{"compound": "CuNiCrS4", "space_group": "I222", "method": "r2SCAN", "remark": "doubtful: it includes the strain energy of another functional's geometry", "E_f [eV atom⁻¹]": -0.49}
{"compound": "AgLu2AsSe2", "space_group": "I-4m2", "method": "LC-ωPBE", "calculated lowest direct bandgap [eV]": 7.179}
{"compound": "Pb4CdTe5", "space_group": "R-3m", "method": "GW (G0W0 from PBE)", "calculated lowest direct bandgap [eV]": 0.977}
{"compound": "CaSnF6", "space_group": "P312", "method": "DD-RSH-CAM", "calculated energy gap [eV]": 12.80}